Crystal & Symmetry & System & Functional & Remark & Result \\
\hline
ZrO$_{2}$ (amorphous) & - & reaction Zr-O + H2O → Zr-OH + H-O of one molecule with one Zr-O bond, one bond chosen as representative, 2.05 Å long, coordination 6 O at the attacked Zr and 3 Zr at the leaving O, angles to the bond at that O 99° and 125° & r2SCAN+rVV10 & a learned potential made the glass; other bonds change too; the attacked bond doesn't fully break & zero-point correction to the transition-state energy (relative to the free gas and the empty glass) 0.04 eV; zero-point correction to the reaction energy (from the free gas and the empty glass) 0.11 eV \\
a-SiO$_{2}$ (4.1 OH/nm²) & - & band of the bend of OH bonded to Si (mixed with the Si-O stretch of OH bonded to Si; motion of the slab's own bonds; the 4th highest in wavenumber of 4 such; one mode per cell) at the reacting site before the step O-H* + SiMe2(NMe2)2 → O-SiMe(NMe2)2* + CH4, lateral cell size 1.5 nm² & r2SCAN+rVV10 & such values missed their lab check in r2SCAN+rVV10; one small patch, and a learned potential made the glass; less sure, as it couples to atoms that were held & harmonic wavenumber 832 cm-1 \\
a-In-Ga-O (cation ratio In:Ga = 2:1) & - & O atom (bonded to 4 In; 2.72 Å from the defect) at interstitial H (charge +1; as a hydroxyl; nearest metals In at 2.4 Å, In at 2.6 Å, In at 2.7 Å, In at 2.7 Å and Ga at 2.9 Å) & r2SCAN meta-GGA & not checked against measurements; a learned potential made the glass; without the cell's charged background, about 0.2 eV higher per unit of positive charge; with the core hole its sign may differ & initial-state O 1s binding-energy shift (relative to its element's mean in the defect-free film) -0.05 eV; initial-state O 1s binding-energy shift (relative to the same atom without the defect) -0.01 eV \\
clean copper (111) surface & - & reaction RuCp2 → C10H9Ru* + H* (by C-H scission; RuCp2 = bis(cyclopentadienyl)ruthenium) at a full inhibitor layer of pyridine (bound by pyridine → C5H4N* + ½ H2; 4.7 per nm²), less one molecule per cell,, 10 Pa gas pressure, 1.48 nm² cell & transition-state theory on r2SCAN+rVV10 & not checked against measurements; with estimated vibrations & Arrhenius activation energy of the reaction from the adsorbed state (250 °C) 1.71 eV; log10 of the prefactor of the reaction from the adsorbed state in s⁻¹ (250 °C) 12.7; log10 of the rate constant of the reaction from the adsorbed state in s⁻¹ (250 °C) -3.8; log10 of the reverse rate constant in s⁻¹ (250 °C) 5.5; log10 of the reaction probability per collision (250 °C) -14.3 \\
interfacial C at coincident Rh(111)/w-AlN(000$\bar{1}$) (N-terminated) & - & solute coverage 1 atom per 0.75 nm², 4:3 coincidence cell, 30° rotation, AlN strained -0.1% and -0.1% & RPBE & the same calculation in r2SCAN missed its lab check; an idealized interface, with no sites tried inside the AlN & Rice-Wang change in the work of separation per solute atom (negative if embrittling) (solute on the Rh fracture surface) -0.22 eV \\
ethyl mercaptan (C2H5SH) on a bare (100)-oriented TiN substrate & - & molecular adsorption, coverage 0.86 nm⁻² & vdW-DF2 & the same calculation in r2SCAN+rVV10 missed its lab check & adsorption energy (negative if bound) -0.64 eV \\
second transition state in the aqueous oxidation of the Si-Si bond of SiF3-Si(SiH3)3 (a cluster model of silicon) by HO2⁻ & - & 3 further explicit waters, etchant at 1 mol/L, multistep oxidation; at this point: 2 Si-O bonds form, Si-Si breaks, O-O breaks and 2 H transfers & ωB97M-V/SMD//B3LYP-D4 & - & Si-Si Wiberg bond order (bond to the leaving group) 0.60; intrinsic atomic orbital charge on the central Si 1.79 e; intrinsic atomic orbital charge on the leaving Si -0.22 e \\
clean C54-TiSi$_{2}$(001) & - & surface Ti atom (bonded to 7 Si, and to F and N of the adsorbate; 0.1 Å above the adsorbate-free surface's top heavy atom) beside reacted NF3 (split into N (on Si and Ti), F (on Si) and 2 × F (on Ti)), coverage 0.64 × 10¹⁴ cm⁻² & r2SCAN ΔSCF on r2SCAN+rVV10 geometries & its lab check passed, but had no case like this; the thin slab distorts; the surface is metastable, as it has a lower form; other products may be lower & core-level Ti 2p3/2 binding-energy shift (relative to the substrate's own line) 1.22 eV; initial-state part of the Ti 2p3/2 shift (relative to the substrate's own line) 1.49 eV; final-state (screening) part of the Ti 2p3/2 shift (relative to the substrate's own line) -0.27 eV \\
the gas-phase dissociative ionization e⁻ + GeMe3(SiH3) → GeMe3⁺ + SiH3 + 2 e⁻ & - & - & B2GP-PLYP-D3(BJ)//ωB97X-D3(BJ) & not checked against measurements & thermochemical threshold energy at 0 K 9.41 eV \\
Si$_{0.5}$Ge$_{0.5}$(100) with Si–OH and Ge–H on every dimer, alternating between the two sides of the row & - & etch step (*Ge)(*GeH)(*Si)Si(OH) + HF(g) + HF(g) → (*Ge)(*Si)SiF(OH) + *GeH2 + HF(g) (HF breaking the Si-Ge dimer bond, with a second HF as the proton's relay), Si site, nearest neighbors before the step: O 1.66 Å, Si 2.36 Å, Ge 2.40 Å, Ge 2.46 Å, bond broken: 2.46 Å, cell area: 1.22 nm² & transition-state theory on r2SCAN+rVV10 & this method missed its lab check on barriers; one random arrangement of the alloy & log10 of the rate constant of crossing the barrier in s⁻¹ (from the adsorbed state, 25 °C) -7.5; log10 of the rate constant of crossing the barrier in s⁻¹ (from the adsorbed state, 250 °C) 1.0; log10 of the rate constant of crossing the barrier in s⁻¹ (from the adsorbed state, 600 °C) 5.6 \\
gaseous Hf(SMe)4⁺ & - & doublet, cation of: tetrakis(methanethiolato)hafnium & ωB97X-D3(BJ) & - & shortest Hf-S distance (center to ligand) 2.352 Å; longest Hf-S distance (center to ligand) 2.483 Å; smallest S-Hf-S angle 71 degrees; largest S-Hf-S angle 127 degrees \\
ZnO & P6$_{3}$mc, No. 186 & hexagonal wurtzite, shear plane (11$\bar{2}$0), shear direction [0001], cell otherwise free to deform & r2SCAN meta-GGA & past the first instability in r2SCAN & lowest phonon frequency (over a small supercell's wavevectors without the translations, negative if imaginary, at 28% shear strain) 1.48 THz \\
surface reaction Ta(NH)F$_{5}$(a) → Ta(NH)F$_{4}$(a) + F(a) on the N termination of ε-TaN(10$\bar{1}$1) & - & - & harmonic transition-state theory on RPBE//rev-vdW-DF2 & the barrier may be far too high, as the path may not begin at the reactant's lowest pose & log10 of the forward rate constant in s⁻¹ (200 °C) 7.3; log10 of the forward rate constant in s⁻¹ (300 °C) 8.3; log10 of the forward rate constant in s⁻¹ (400 °C) 9.0; log10 of the backward rate constant in s⁻¹ (300 °C, per site at unit coverages) -5.4 \\
a-Si$_{3}$N$_{4}$ with 4.3 NH$_{2}$/nm² and 4.3 NH/nm² & - & tetrakis(tert-butoxo)hafnium adsorbed on a full inhibitor layer of acetic acid (bound by AcOH + NH2* → C2H3O2* + NH3; 4.3 per nm²), 10 Pa gas pressure, 1.16 nm² cell & transition-state theory on rev-vdW-DF2//r2SCAN+rVV10 & not checked against measurements; crowded by its periodic images; one patch of a glass that a learned potential made; the slab has a lower form; with estimated vibrations & log10 of the equilibrium fractional coverage by the intact molecule, ignoring reactions (250 °C) -10.6 \\
L12 Pt$_{3}$Y & - & r2SCAN-optimized geometry & r2SCAN + Boltzmann transport with a constant relaxation time & this method missed its lab check on Hall coefficients for a constant mean free path & ordinary weak-field Hall coefficient at 295 K (negative if electron-like) 2.21 ×10⁻¹⁰ m³/C \\
wurtzite GaN with Sr on 16.7% of the cation sites and Ge on 16.7% of the cation sites & - & stress-free, one quasi-random Ga32Sr8Ge8N48 cell, single domain & DFT (PBEsol) & the same calculation in r2SCAN+rVV10 missed its lab check; linear only in small strains; functionals disagree widely & piezoelectric constant d33 0.2 pm/V; piezoelectric constant d33,f of a clamped film (along c) -0.82 pm/V \\
interstitial molecular H$_{2}$ in amorphous indium zinc oxide (In:Zn = 1:1) & - & mean of sites neighboring voids, ε$_{F}$ at the CBM, chemical potential set by H$_{2}$ gas & HISS & a learned potential made the glass; not checked against measurements & formation energy (charge 0, where H2 stays whole) 0.21 eV \\
Si$_{27}$C$_{18}$O$_{45}$H$_{54}$ supercell representing low-k OSG (SiCOH) with 2 terminal methyls per 3 Si & - & reaction Si-O + H2O → Si-OH + H-O of one molecule with one Si-O bond, one site selected for low final-state energy, d(Si–O) = 1.64 Å, ∠Si–O–Si = 140°, attacked Si with 3 O and 1 C neighbors, leaving O with 2 Si & transition-state theory on r2SCAN+rVV10 & not checked against measurements; the glass is a bond-switching model; no tunnelling or back reaction & log10 of the prefactor in s⁻¹ (including the zero-point term, 900 °C) 11.7 \\
orthorhombic PtSi & Pnma & - & r2SCAN+rVV10//rev-vdW-DF2 & not checked against measurements & harmonic free energy of formation at 200 °C -0.694 eV/atom; harmonic free energy of formation at 300 °C -0.696 eV/atom; harmonic free energy of formation at 400 °C -0.697 eV/atom \\
amorphous InGaZnO4 of low density (5.53 g/cm³) & - & O atom (neighbours Ga at 1.91 Å (which has 5 O), Zn at 1.92 Å (4 O), In at 2.13 Å (5 O)), defect-free, quenched sample 2 & r2SCAN ΔSCF & not checked against measurements; a learned potential made the glass & core-level O 1s binding-energy shift (relative to its element's mean in the defect-free film) -0.57 eV \\
the reaction Al(N(CH3)2)(CH3)* → Al(N(CH3)2)* + CH3* on Mo(321) & - & - & rev-vdW-DF2 & this method missed its lab check & activation barrier from the adsorbed reactant 0.12 eV \\
electron ionization of gaseous CF3OCHF2 with neutral loss of CF3O to leave CHF2⁺ and 2 free electrons & - & parent molecule: difluoromethyl trifluoromethyl ether & r2SCAN-D4//ωB97X-D3(BJ) & - & thermochemical threshold energy at 0 K 13.00 eV \\
pristine anatase TiO$_{2}$(101) & - & ordered monolayer of the thiol C4H10S (R-SH → RS* + H*, R = butyl, H* on a surface anion), packing density 3.45 molecules/nm², 2 per supercell & optB88-vdW on rev-vdW-DF2 geometries & this kind of calculation missed its lab check; such changes were mostly too negative; protons moved, so the layer isn't quite the equation's product & change in work function on coating (the step in the vacuum level, with no band bending) -1.17 eV \\
a 6-atom Au cluster on W(110) & - & unreacted with the surface & r2SCAN+rVV10 & this method missed its lab check; a larger cell may hold a lower, longer shape & energy of the heaped or upright form less the flat-lying form 0.75 eV \\